First-principles data

Calculations on non-polar orthorhombic (Pbcn) HfO2 with Fe on 12.5% of the cation sites and compensating vacancies on 3.12% of the O sites (stress-free, one quasi-random Hf28Fe4O62 cell) with HSE06 on r²SCAN+rVV10 geometries (remark: not checked against measurements) yield a highest filled level relative to the polar Pca21 phase's (aligned at the anions) of -0.14 eV and a lowest empty level relative to the polar Pca21 phase's (aligned at the anions) of 0.15 eV.

Calculations on monoclinic Hf<sub>0.5</sub>Zr<sub>0.5</sub>O<sub>2</sub>, space group P21/c, doped with erbium (12.5% of cation sites) and containing 3.12% compensating oxygen vacancies (stress-free, one quasi-random Hf14Zr14Er4O62 cell) with HSE06 on r²SCAN+rVV10 geometries (remark: not checked against measurements; 4f levels left out) yield a highest filled level relative to the polar Pca21 phase's (aligned at the anions) of -0.03 eV and a lowest empty level relative to the polar Pca21 phase's (aligned at the anions) of -0.20 eV.